Simulation summary

- cubic YZn (110)/CsCl-type TbZn (110): r2SCAN+rVV10 ideal work of separation 2.56 J m-2, shortest film–substrate distance 3.09 angstrom, contact potential difference 0.0597 eV
- cubic SrS (100)/hexagonal MoSe2 (0001): r2SCAN+rVV10 ideal work of separation 0.374 J m-2, shortest film–substrate distance 3.57 angstrom, interface dipole -0.221 eV
- rhombohedral Bi2GeTe4 (0001) with a cubic TmMg (110) overlayer: r2SCAN+rVV10 with HSE06 band edges (remark: this method failed a lab check: a barrier's change between two metals on one substrate; 4f levels left out) ΦBp 0.914 eV
- cubic La (111)/fcc Al (111): r2SCAN+rVV10 ideal work of separation 2.23 J m-2, shortest film–substrate distance 2.90 angstrom, contact potential difference -0.743 eV
- 1:2 ordered perovskite Ba3MgNb2O9 (11-20)/pyrochlore Ca2Ta2O7 (110) heterojunction: r2SCAN+rVV10 with HSE06 band edges valence band offset (Ba3MgNb2O9 relative to Ca2Ta2O7) -1.51 eV, conduction band offset (Ba3MgNb2O9 relative to Ca2Ta2O7) -0.966 eV
- Ibam SiS2(110) on I4/mmm Bi2O2Se(103): r2SCAN+rVV10 ideal work of separation 0.212 J m-2, shortest film–substrate distance 2.82 angstrom, interface dipole -0.0662 eV
- orthorhombic SrHfO3 (010)/tetragonal Ba2SnO4 (001): r2SCAN+rVV10 ideal work of separation 2.72 J m-2, shortest film–substrate distance 2.10 angstrom, interface dipole 1.82 eV
- cubic HfN (100)/tetragonal MgF2 (100): r2SCAN+rVV10 shortest film–substrate distance 2.12 angstrom, interface dipole -1.42 eV
- MoSi2N4 monolayer/Au (111): r2SCAN+rVV10 Wad (unrelaxed) 0.490 J m-2, equilibrium interlayer distance deq 3.18 angstrom, contact work function 5.32 eV, sheet-induced vacuum level shift -0.988 eV
- bcc Nb (110)/fcc Cu (110), coincidence cell 4: r2SCAN+rVV10 ideal work of separation 3.52 J m-2, shortest film–substrate distance 2.49 angstrom, contact potential difference 0.104 eV
- orthorhombic Sc2Se3 (001) with a tetragonal TaMoN (001) overlayer: r2SCAN+rVV10 with HSE06 band edges (remark: this method failed a lab check: a barrier's change between two metals on one substrate) ΦBn 0.171 eV, ΦBp 1.08 eV
- rock-salt HoS (100)/CsCl-type NdZn (100), coincidence cell 2: r2SCAN+rVV10 ideal work of separation 1.40 J m-2, shortest film–substrate distance 2.41 angstrom, contact potential difference -1.72 eV
- PdSe2 monolayer/Ru (10-11): r2SCAN+rVV10 with HSE06 band edges (remark: the sheet didn't stay whole; this method failed a lab check: a barrier's change between two contacts, against spectra) ΦBn 1.35 eV, ΦBp 0.895 eV
- cubic LaMg2 (111)/hexagonal Mg (0001): r2SCAN+rVV10 ideal work of separation 1.52 J m-2, shortest film–substrate distance 3.07 angstrom, contact potential difference -0.755 eV
- CsCl-type LiTl (110)/hexagonal MgB2 (10-11): r2SCAN+rVV10 ideal work of separation 1.49 J m-2, shortest film–substrate distance 2.32 angstrom, contact potential difference -0.0949 eV
- tetragonal ZnSiAs2 (110)/cubic PbSe (110) heterojunction: r2SCAN+rVV10 with HSE06 band edges valence band offset (ZnSiAs2 relative to PbSe) 0.235 eV, conduction band offset (ZnSiAs2 relative to PbSe) 1.62 eV
- Immm Na2PtO2(001) on P42/nmc HfO2(100), fit 3: r2SCAN+rVV10 with HSE06 band edges valence band offset (Na2PtO2 relative to HfO2) 2.19 eV, conduction band offset (Na2PtO2 relative to HfO2) -0.923 eV
- hexagonal Ru (10-10)/cubic NbO (100): r2SCAN+rVV10 ideal work of separation 5.37 J m-2, shortest film–substrate distance 2.38 angstrom, contact potential difference 1.39 eV
- spinel MgSc2S4 (110)/monoclinic ZrSe3 (001) heterojunction: r2SCAN+rVV10 with HSE06 band edges valence band offset (MgSc2S4 relative to ZrSe3) -0.387 eV, conduction band offset (MgSc2S4 relative to ZrSe3) 1.27 eV
- tetragonal PaAs2 (001)/monoclinic Al2O3 (100): r2SCAN+rVV10 (remark: this method failed a lab check: work of separation) ideal work of separation 0.368 J m-2
- Pnma TiSi(210) on Fm-3m HfN(100): r2SCAN+rVV10 ideal work of separation 1.99 J m-2, shortest film–substrate distance 2.17 angstrom, contact potential difference 2.29 eV
- P6/mmm TiB2(0001) on P-3m1 CaCd2As2(0001): r2SCAN+rVV10 with HSE06 band edges (remark: this method failed a lab check: a barrier's change between two metals on one substrate) ΦBn 0.341 eV, ΦBp 0.564 eV
- YRh6Si4 (P-6m2): DFT (r2SCAN) adhesion energy per unit area on MgO(001) from r2SCAN DFT 0.50 J m-2, Wad/W_coh on MgO(001) (r2SCAN) 0.13
- orthorhombic Sb2S3 (100)/rhombohedral BaTiO3 (11-20): r2SCAN+rVV10 ideal work of separation 0.620 J m-2, shortest film–substrate distance 2.35 angstrom, interface dipole 0.541 eV
- interface of GaAs with GaAs1−xPx (x = 0.875) on a (001) AlP substrate: HSE06+SOC conduction band offset (GaAs0.125P0.875 relative to GaAs) 0.0658 eV, valence band offset (GaAs relative to GaAs0.125P0.875) 0.611 eV, computed energy gap of GaAs 1.47 eV, computed energy gap of GaAs0.125P0.875 2.15 eV
- hafnium zinc nitride (Hf2ZnN) (P6_3/mmc), (10-10) surface plane: DFT (r2SCAN) vacuum work function 3.5 eV
- trigonal Ge2Sb2Te5 (0001)/cubic CdS (111)A heterojunction: r2SCAN+rVV10 with HSE06 band edges valence band offset (Ge2Sb2Te5 relative to CdS) 0.894 eV, conduction band offset (Ge2Sb2Te5 relative to CdS) -0.883 eV
- hexagonal BaAgSb (0001)/cubic Si (111) heterojunction, coincidence cell 2: r2SCAN+rVV10 with HSE06 band edges valence band offset (BaAgSb relative to Si) 1.15 eV, conduction band offset (BaAgSb relative to Si) 0.393 eV
- rock-salt KH (100)/rock-salt MgO (100) heterojunction: r2SCAN+rVV10 with HSE06 band edges valence band offset (KH relative to MgO) 1.01 eV, conduction band offset (KH relative to MgO) -1.17 eV
- Tl3Co on amorphous ZrO2: r2SCAN with HSE06 band edges (remark: a learned potential made the glass; doubtful) ΦBp 3.87 eV
- cubic TiC (100)/rhombohedral CaCN2 (11-20), coincidence cell 2: r2SCAN+rVV10 shortest film–substrate distance 2.37 angstrom, interface dipole 1.58 eV
- tetragonal Bi2O2Te (112) with a cubic V3Ge (111) overlayer: r2SCAN+rVV10 with HSE06 band edges (remark: this method failed a lab check: a barrier's change between two metals on one substrate) ΦBp 0.748 eV